First-principles data

Formula & Space group & System & Functional & Remark & Result \\
\hline
the reaction CH2NCH* → CH2NC* + H* on Si-terminated IrSi(011) (axes b < a < c) & - & - & RPBE//rev-vdW-DF2 & - & forward barrier E$_a$,fwd, referenced to the adsorbed reactant 0.77 eV \\
scandium dodecaboride & Fm$\bar{3}$m & - & r2SCAN+rVV10//rev-vdW-DF2 & not checked against measurements; counts from a magnetic state of an element, which rev-vdW-DF2 finds nonmagnetic & ΔH$_f$(298 K), harmonic approximation -0.235 eV per atom \\
cadmium(II) telluride & F$\bar{4}$3m & Mg_Cd at the (111) intrinsic stacking fault, charge 0 & r2SCAN & - & Bader charge of Mg at the site nearest the fault plane 1.60 e; d$_{NN}$(Mg), site closest to fault plane 2.804 Å; Bader charge of Mg far from the fault 1.60 e; nearest-neighbor distance of Mg far from the fault 2.802 Å; defect relaxation volume away from the fault, in the bulk-like region -3.0 Å³ \\
*MoO$_2$Cl$_2$ → *MoO$_2$Cl + *Cl on NH*-precovered Mo(110), 7.1 NH* nm⁻² & - & 1.12 nm² cell & harmonic transition-state theory on rev-vdW-DF2 & this method missed its lab check on clean surfaces' barriers; the layer rearranges into a higher form than its reference, and a lower one may exist; an adsorbed state may be short-lived; it may split as it lands; the layer has a lower arrangement that the search missed; the search may have missed a lower arrangement of the layer; may be too fast, as any rise to the separated fragments isn't counted & log10 of the forward rate coefficient in s⁻¹ at 200 °C 10.0; log10 of the forward rate coefficient in s⁻¹ at 300 °C 10.5; log10 of the forward rate coefficient in s⁻¹ at 400 °C 10.9 \\
amorphous phase of In-Ga-Zn-O with 2:3:1 cation stoichiometry & - & In atom (bonded to 5 O; to 6 O without the defect; 2.50 Å from the defect) at an O vacancy holding two H (charge +2; as one H on metal and a hydroxyl; the missing O was bonded to 2 In, 1 Ga and 1 Zn; nearest metals Ga at 1.8 Å, In at 2.2 Å, Zn at 2.5 Å, In at 2.5 Å and In at 3.6 Å) & r2SCAN & not checked against measurements; a learned potential made the glass; without the cell's charged background, about 0.2 eV higher per unit of positive charge; with the core hole its sign may differ & In 1s binding energy shift in the initial-state approximation, relative to the In mean in the pristine film 0.50 eV; initial-state In 1s core-level binding energy shift relative to the same atom in the defect-free structure 0.61 eV \\
titanium monosilicide & Pnma & 0.2 at.% excess Si & r2SCAN + dilute-defect thermodynamics & this method missed its lab check on diffusion in compounds; uses lower magnetic states in which it wasn't relaxed & E$_a$ = E$_f$ + E$_m$ for diffusion along [010] mediated by Ti antisite-vacancy pairs at 300 °C, effective value 11.93 eV \\
gas-phase reaction BMe2I → BMeI + Me & - & - & ωB97M(2)//PBE0-D3(BJ) & not checked against measurements & reaction enthalpy for bond cleavage at 298 K 440.4 kJ/mol \\
aqueous cleavage of the Si-O bond of SiF3-OSO2OH (a cluster model of SiO2 in sulfuric acid) by H3PO4 & - & 3 further explicit waters, etchant at 1 mol/L, associative path & ωB97M-V/C-PCM//B3LYP-D4 & this method missed its lab check & ΔG‡(25 °C, largest rise from reactants or any earlier minimum) 39.4 kJ/mol; log10 k (Eyring, per bond, k in s⁻¹, 25 °C, 1 M etchant) 5.9 \\